According to r²SCAN, Hf6HgBi2 [P-62m] has a volume per atom of 22.6 Å^3/atom.
At the HSE06 level, Hf4GaO8 [F-43m, #216] (-0.5% biaxial strain in the (001) plane) shows a DOS near E_F (about ±0.4 eV) of 0.203 states/eV per atom, a strain energy of 0.285 meV/atom and an average in-plane stress (tensile positive) of -0.578 GPa.
At the PBEsol level, UNiCu4 [F-43m, #216] shows an enthalpy of formation of 0.08 eV atom⁻¹.
According to MEAM (force field), Fe4Co5 [I4/mmm, #139] has a polycrystalline shear modulus in the Voigt-Reuss-Hill approximation of 81.09 GPa, an E_Hill of 215.3 GPa, a second-order elastic constant C11 of 249.9 GPa, a second-order elastic constant C12 of 189.8 GPa, a second-order elastic constant C13 of 186.2 GPa and a second-order elastic constant C33 of 247.5 GPa.
At the HSE06 level, ordered NiZr0.5Ti0.5 [C2/m, #12] shows a DOS near E_F (about ±0.2 eV) of 0.346 states/eV per atom.
According to r2SCAN+D3(BJ), In4TeSeS2 [P1] (Cm order with 50% unlike pairs) has a volume per atom of 29.9 Å^3/atom.
At the r²SCAN level, Hf3AlN [Cmcm] shows a Debye temperature derived from elastic moduli of 395.2 K.
At the LDA level, Zr3Fe2Rh [P4/mmm] shows a calculated band-gap energy of 0.00 eV.